DFT results

Within r2SCAN + Boltzmann transport with a constant mean free path, C15 LaNi$_2$ in Fd$\bar{3}$m (structure optimized with r2SCAN) (remark: this method missed its lab check) is found to have a Hall carrier concentration n$_H$ at 295 K (from the magnitude of the mean R$_H$) of 2.24 ×10²² cm⁻³ and a Hall mobility per nanometre of carrier mean free path (T = 295 K) of 1.76 cm2/V·s.
gaseous Mo(CO)2(NH3)⁻ (doublet, anion of: amminedicarbonylmolybdenum) was studied in B2GP-PLYP-D3(BJ)//ωB97X-D3(BJ), where its quartet-state electronic energy with respect to the doublet state equals 0.43 eV.
CuLaSi in P6$_3$/mmc (structure optimized with r2SCAN) was studied in PBEsol + Boltzmann transport with a constant relaxation time (remark: the same calculation in r2SCAN missed its lab check on Hall coefficients for a constant mean free path; the mean Hall coefficient's sign depends on the scattering that is assumed; so anisotropic that a polycrystal's value can lie far from the mean), where its ordinary low-field Hall coefficient R$_H$ for B ∥ a at 295 K (negative for electrons) equals 5.46 ×10⁻¹⁰ m³/C, its ordinary Hall resistivity per unit field ρ$_H$/B at 295 K for weak B along c (negative for electron-like conduction) equals 15.6 ×10⁻¹⁰ m³/C and its direction-averaged initial slope dρ_H/dB of the ordinary Hall resistivity at 295 K (negative if electron-like) equals 8.83 ×10⁻¹⁰ m³/C.
An inhibitor layer of aniline (bound by aniline + OH* → C6H6N* + H2O) on Cu$_2$O(100) slab with 5.6 bridge-bonded OH per nm² (native Cu oxide model) (1.43 nm² supercell) was studied in rev-vdW-DF2//r2SCAN+rVV10 (remark: r2SCAN+rVV10 missed its lab check on layers' densities and losses), where its saturation coverage θ$_{sat}$ (filled until no sites remain or further molecules gain over 0.5 eV less than the first) equals 4.2 molecules per nm².
Within ωB97M-V//PBE0-D3(BJ), the gas-phase reaction TiCp2Cl2 + NH3 → TiCpCl2(NH2) + CpH (remark: not checked against measurements) is found to have an enthalpy of reaction at 298 K of 37.0 kJ mol⁻¹, a ΔG (298 K, 1 bar) of 24 kJ mol⁻¹, a ΔG (500 K, 1 bar) of 15 kJ mol⁻¹ and a ΔG (700 K, 1 bar) of 6 kJ mol⁻¹.
H$_3$O⁺-assisted hydrolysis of B(OH)$_2$–NHSiH$_3$ (a cluster mimicking SiBN) at the B–N bond in water (3 additional explicit water molecules, 1 M etchant, associative mechanism) was studied in r2SCAN-D4/SMD//B3LYP-D4 (remark: this method missed its lab check), where its Gibbs free energy of the reactant complex relative to the separated reactants at 25 °C equals 26.2 kJ mol⁻¹, its ΔG of TS1 for B-O bond formation at 25 °C with respect to the separate reactants equals 51.2 kJ mol⁻¹, its G$_{rel}$ of the 1st intermediate (adduct, T = 25 °C, referenced to separated reactants) equals 19.5 kJ mol⁻¹, its relative free energy at 25 °C of the adduct formed as the second intermediate, with the sum of the isolated reactants set to zero equals 25.0 kJ mol⁻¹, its G$_{rel}$ of the 3rd TS (B-N bond-breaking step, T = 25 °C, zero at isolated reactants) equals 35.3 kJ mol⁻¹ and its Gibbs free energy of the product complex relative to the separated reactants at 25 °C equals -20.3 kJ mol⁻¹.
The reaction CF3C2H4SH → C3H4F3S* + H* (by S-H scission) on bare Mo(110) slab (1.12 nm² supercell) was studied in r2SCAN+rVV10 (remark: not checked against measurements), where its ΔE, separated reactants → adsorbed products equals -3.59 eV.
Off-center substitutional O at the Al site in Al$_3$Ni$_5$ in Cmmm (2b Wyckoff site of Al, a shorter than b) was studied in DFT-PBEsol (remark: not checked against measurements), where its ΔE$_f$ relative to the most stable O site (Ni-rich limit set by E$_f$ = 0 for a native defect) equals 1.07 eV, its ΔE$_f$ relative to the most stable O site (Al-rich limit set by E$_f$ = 0 for a native defect) equals 1.99 eV and its E$_f$ − E$_f$,min for O sites at mid-range chemical potentials equals 1.53 eV.
Vacancy-mediated migration of Li in ruthenium aluminide in Pm$\bar{3}$m (substitutional on the Al site, paired with V_Al) was studied in optB86b-vdW on r2SCAN geometries (remark: the same calculation in r2SCAN missed its lab check; a structure wasn't relaxed in its final electronic state; an upper bound; the vacancy wasn't relaxed in its final electronic state), where its activation energy of diffusion at a fixed vacancy concentration equals 2.81 eV.
Within RPBE//r2SCAN+rVV10, the etch step (*Si)2(*SiH)GeH + Cl2(g) → (*Si)2GeHCl + *SiHCl (Cl2 breaking the Ge-Si dimer bond) on Si$_{0.5}$Ge$_{0.5}$(100)(2×1) with one H per dimer atom (reactant-state bonds at one Ge centre: r(Ge–H) = 1.54 Å, r(Ge–Si) = 2.40/2.41/2.44 Å, cell area = 1.22 nm²) (remark: r2SCAN+rVV10 missed its lab check on barriers; a lower path may exist; one random arrangement of the alloy) is found to have a reaction barrier with respect to the adsorbed reactant of 0.33 eV, an E$_{TS}$ − E$_{separated}$ reactants of 0.42 eV, an E$_b$,rev of 2.75 eV and an overall barrier (largest rise from any state to a later one) of 0.42 eV.
One Ne atom in amorphous SiOCN with 11% H (modelled as Si40O40N18C10H14) (at one cell's bottleneck, in a ring of 7 Si, 2 N and 5 O atoms, centred 1.73 Å from the nearest atom of the undisturbed glass, closest contact Ne to O 2.31 Å) was studied in r2SCAN+rVV10 (remark: not checked against measurements; the glass is a bond-switching model), where its overall permeation barrier along the optimal minimum-energy path (MEP) through the glass, referenced to the isolated gas species equals 1.00 eV, its diffusion barrier (highest point on the lowest-barrier path through the glass, relative to the lowest-energy site) equals 1.15 eV and its zero-point energy correction to the permeation barrier equals 0.04 eV.
A B vacancy defect (VB) in hexagonal boron nitride (at the measured lattice, charge -2, spin 1/2, about Cs symmetry, nucleus: N with 3 B at 1.44 to 1.49 Å, 2.47 Å from the atom with the most spin, mean of 2 alike) was studied in r2SCAN on HSE06 geometries (remark: in a test radical the isotropic part was over 25% off the all-electron value), where its a$_{iso}$(¹⁴N) equals 9.57 MHz and its ¹⁴N anisotropic hyperfine constant b (A∥ = a + 2b) equals 1.43 MHz.
The reaction H(g) + H* → H2(g) (abstraction by a radical) at a surface Si atom on H-passivated Si(001)-(2×1) with one P atom immediately below the reaction site (2.36 nm² surface cell) was studied in HSE06-D3(BJ)//r2SCAN+rVV10 (remark: r2SCAN+rVV10 missed its lab check on barriers; no saddle was found), where its overall kinetic barrier for reaction and desorption (largest cumulative climb between any state and a later one) equals 0.08 eV.
Within DFT-r2SCAN, an O atom (bonded to 2 In and 1 Ga at 1.83 to 2.13 Å) (the lower in coupling of 2 such) in amorphous In-Ga-Zn oxide (In:Ga:Zn = 10:1:1) (defect-free, quenched sample 1) (remark: such values missed their lab check; a learned potential made the glass; the sign means little, as η is near 1) is found to have a ¹⁷O quadrupolar coupling constant C_Q of -4.03 MHz and an electric field gradient asymmetry parameter of 0.92.
a free pair of neutral silver and lanthanum atoms (spin-polarized (unrestricted), lowest state found) was studied in scalar-relativistic r2SCAN (remark: spin-contaminated, so the true ground state's may differ), where its net number of unpaired electrons at 0.6 Å equals 2.
An O atom (bonded to 3 In and 1 Zn; 2.41 Å from the defect) at interstitial H (charge -1; as H on metal; nearest metals Zn at 1.6 Å, Zn at 1.8 Å, In at 2.7 Å, In at 2.7 Å and Zn at 3.2 Å) in a-InGaZnO$_4$ was studied in DFT-r2SCAN (remark: not checked against measurements; a learned potential made the glass; usually not the lowest form at this charge; includes a lasting rearrangement of the glass; without the cell's charged background, about 0.2 eV higher per unit of positive charge; with the core hole its sign may differ), where its O 1s BE shift (initial state only) vs. mean O BE of the defect-free film equals 0.01 eV and its defect-induced initial-state shift in the O 1s binding energy of the same atom equals -0.28 eV.